With r2SCAN, we obtain for an N dangling bond (backed by three Ga) near the interface of HfO2 on GaN(0001) (1.2 Å into the GaN from interface 2, the N face, (000-1), of GaN against HfO2, total charge 0, reaction: N• + H2 → N-H + H) (remark: one path at one site in one model; the released atom ends up bonded, not free; not checked against measurements) a forward barrier of 0.24 eV.
With RPBE, we obtain for a Ge dangling bond (backed by two Si and one Ge) near the interface of SiO2 on relaxed Si0.5Ge0.5(001) (0.9 Å into the Si0.5Ge0.5 from interface 1, total charge 0, reaction: Ge-H + HF → Ge-F + H2) (remark: one path at one site in one model; not checked against measurements) a forward barrier of 1.74 eV, a reverse barrier of 0.89 eV and a reaction energy (final less initial state) of 0.85 eV.
With HSE06, we obtain for near-interface V_O for SiO2 on the polar c-plane faces of 4H-SiC (3.5 Å into the amorphous SiO2 from interface 1, the Si face, (0001), of 4H-SiC against SiO2, total charge +1, reaction: Si-H-Si → Si-Si + H on a nearby anion) (remark: one path at one site in one model; not checked against measurements) a forward barrier of 2.55 eV.
Calculations on an O vacancy near the interface of SiO2 on Si0.75Ge0.25(001) strained to Si (0.9 Å into the Si0.75Ge0.25 from interface 1, total charge 0, reaction: among the atoms of Si-Si + NH3, a step that breaks N-H and forms Si-H) with HISS (remark: one path at one site in one model; a more direct path may be much lower; not checked against measurements) yield a forward barrier of 0.44 eV and a reverse barrier of 0.98 eV.
With HSE06, we obtain for an O monovacancy near the interface of Al2O3-capped, As-terminated In0.5Ga0.5As(001) (1.8 Å into the amorphous Al2O3 from interface 1, the upper As-terminated (001) face of In0.5Ga0.5As against Al2O3, total charge +2, reaction: H in the O vacancy + H on a nearby anion → the vacancy + H2) (remark: one path at one site in one model; the H2 is bound to the site; the reactants have a lower arrangement; not checked against measurements) a forward barrier of 0.56 eV and a reaction energy (final less initial state) of 0.23 eV.
With HISS, we obtain for V_N near the SiO2/GaN(1-100) interface (6.2 Å into the GaN from interface 1, total charge +1, reaction: the N vacancy + H2 → 2 H on its cations) (remark: one path at one site in one model; the start is hardly a minimum; not checked against measurements) a forward barrier of 0.04 eV and a reaction energy (final less initial state) of -2.11 eV.
With HSE06, we obtain for a native O atom near the interface of SiO2 on Si(110) (1.0 Å into the amorphous SiO2 from interface 2, total charge +1, reaction: H in a bond of the channel → H on the interface's O) (remark: one path at one site in one model; may include a change elsewhere in the stack; not checked against measurements) a forward barrier of 1.55 eV, a reverse barrier of 1.70 eV and a reaction energy (final less initial state) of -0.14 eV.